DFT-PBEsol gives LaMgAg2In2 [P-3m1] (remark: without LO-TO splitting) a top zone-centre optical mode of 191 cm^-1.
PET-MAD-S 1.6 (machine-learned potential) predicts that HfZn2Ge [P4/mmm] (remark: without LO-TO splitting) has a top zone-centre optical mode of 210 cm^-1.
Stillinger-Weber (force field) gives Zn6S3Se2Te [P3m1] (+1.5% biaxial strain in the (0001) plane, other dimensions held) (remark: without LO-TO splitting) a top zone-centre optical mode of 433 cm^-1.
MACE-MPA-0 (machine-learned potential) gives TiWGe2Si2 [C2] (remark: without LO-TO splitting) a top zone-centre optical mode of 356 cm^-1.